amorphous SiCN:H with a hydrogen content of 21 at.% (simulation cell Si46N32C26H28), reaction Si-H + NH3 → Si-NH2 + H2 of one molecule with one Si-H bond, local environment of one typical 1.48 Å bond: 1 H, 1 N and 2 C around the attacked Si, 1 Si on the leaving H / PBE0-D3(BJ) on r2SCAN+rVV10 geometries (remark: not checked against measurements; the glass is a bond-switching model; this glass's gap and easiest reactions may be those of defects) / reactant complex energy with respect to the isolated molecule and the empty glass: -0.44 eV
gas-phase electron–SnCl3(OSiH3) collision process yielding the SnCl2(OSiH3)⁺ fragment ion, a neutral Cl atom and 2 free electrons / ωB97M-V//ωB97X-D3(BJ) (remark: not checked against measurements) / thermochemical threshold at 0 K: 12.03 eV
Al(CH3)2I adsorbed on Mo(111) / rev-vdW-DF2 (remark: some starts fell apart, so it may be short-lived) / shortest Al–Mo bond length between adsorbate and surface: 2.67 angstrom / shortest C–Mo bond length between adsorbate and surface: 2.28 angstrom / shortest I–Mo bond length between adsorbate and surface: 2.75 angstrom / d(Al–C) in the adsorbate: 2.19 angstrom / d(Al–I) in the adsorbate: 3.00 angstrom
S_Si in IrSi(011) (Si termination, depth 1.5 Å), cell edges b₀ < a₀ < c₀, S sits off the site in the optimized structure / BEEF-vdW on rescaled rev-vdW-DF2 geometries (remark: the same calculation in rev-vdW-DF2 missed its lab check on pure metals) / formation energy of substitutional S on the Si site relative to H2S(g) − H2(g) and Si(s): 1.31 eV
gas-phase dissociative electron attachment e⁻ + V(OMe)4 → V(OMe)3⁻ + OCH3 / B2GP-PLYP-D3(BJ)//ωB97X-D3(BJ) (remark: not checked against measurements) / thermochemical threshold at 0 K: 3.05 eV
β-Si3N4(0001) with 6.0 NH2 and 6.0 NH per nm², band of the symmetric N-H stretch of hydrogen-bonded NH2 bonded to Si (one mode per cell) at the reacting site after the step N-H* + HfCp(NMe2)3 → N-Hf(C5H5)(NMe2)2* + HNMe2, 1.5 nm² cell / rev-vdW-DF2 (remark: not checked against measurements; the product may have lower forms) / I_IR per cell (E ⊥ surface): 34 km/mol
amorphous In-Zn oxide (In:Zn = 1:2), O atom (bonded to 3 In and 1 Zn; 2.43 Å from the defect) at an O vacancy holding two H (charge +2; as one H on metal and a hydroxyl; the missing O was bonded to 2 In and 2 Zn; nearest metals Zn at 2.0 Å, In at 2.1 Å, In at 2.6 Å, Zn at 3.0 Å and Zn at 3.0 Å) / r²SCAN (remark: such values missed their lab check; a learned potential made the glass) / ¹⁷O quadrupolar coupling constant C_Q: 2.85 MHz / quadrupolar asymmetry parameter η_Q: 0.62
an interstitial O2 molecule in amorphous InGaZnO4 (cooled at 270 K/ps), at a site beside a void where it rests at charge 0 as a triplet O2 molecule, with O bonded to no metal, and O bonded to no metal / r²SCAN (remark: a learned potential made the glass; not checked against measurements, and a related check on crystals missed; one site in one model; includes a lasting rearrangement of the glass) / effective correlation energy U_eff: -0.11 eV
W2C [P-31m, #162], Co_C defect, energetically preferred site among the inequivalent ones / r²SCAN (remark: not checked against measurements) / defect formation energy of dissolved Co, carbon chemical potential from diamond, Co from its bulk: 3.52 eV
amorphous oxide with a metal composition of In:Ga:Zn = 3:1:1, O atom (bonded to 2 In, 1 Ga and 1 Zn; 2.84 Å from the defect) at interstitial H (charge -1; as H on metal; nearest metals In at 1.8 Å, Ga at 1.9 Å, In at 2.8 Å, In at 3.0 Å and In at 3.2 Å) / LAK on r2SCAN geometries (remark: such values missed their lab check; a learned potential made the glass; usually not the lowest form at this charge) / ¹⁷O quadrupolar coupling constant C_Q: -2.23 MHz
Si [Fd-3m, #227], under [100] uniaxial tensile stress / r²SCAN / minimum acoustic wave modulus ρv_min² (25% strain in tension): 6.5 GPa
Y on N's site in free-standing monolayer h-BN / HSE (remark: the same atoms are lower as another defect; the conduction band edge is a weakly bound state; such values missed their lab check) / E_c − ε(+/0): 3.50 eV
Ge(111):H, neutral C atom on Ge's site, cell cross-section 1.25 nm² parallel to the surface / HSE06-D3(BJ)//r2SCAN+rVV10 (remark: r2SCAN+rVV10 missed its lab check) / segregation energy from the eighth atomic layer to the top atomic layer (negative if favourable): -1.34 eV / segregation energy from the eighth atomic layer to the second atomic layer (negative if favourable): -0.62 eV / segregation energy from the eighth atomic layer to the third atomic layer (negative if favourable): -0.27 eV / segregation energy from the eighth atomic layer to the fourth atomic layer (negative if favourable): -0.07 eV
anatase TiO2 [I41/amd], interstitial Ru / HSE (remark: the guest may have taken a host atom's site) / nearest-neighbour Ru–O distance, charge state +6: 1.75 angstrom / nearest-neighbour Ru–O distance, charge state +5: 1.84 angstrom / nearest-neighbour Ru–O distance, charge state +4: 1.91 angstrom
a-Al2O3 with a surface OH coverage of 7.2 per nm², reaction [C5HF6O2]* + Mo(CO)6 → [C5HF6O2]Mo(CO)5* + CO at a full inhibitor layer of hexafluoroacetylacetone (enol) (bound by Hhfac + OH* → C5HO2F6* + H2O; 2.7 per nm²), less one molecule per cell,, cell footprint 1.11 nm² / optB88-vdW//r2SCAN+rVV10 (remark: not checked against measurements; one patch of a glass that a learned potential made; the slab has a lower form) / TS energy relative to separated reactants: 1.09 eV / activation energy E_a referenced to the adsorbed state: 1.79 eV / energy of the adsorbed products relative to the separated reactants: 1.03 eV / ΔE_rxn (separated reactants → separated products): 1.04 eV
gaseous AlCl2(SMe), name: dichloro(methanethiolato)aluminium / ωB97M-V without VV10//ωB97X-D3(BJ) (remark: not checked against measurements) / electronic contribution to the mean static polarizability: 12.7 Å3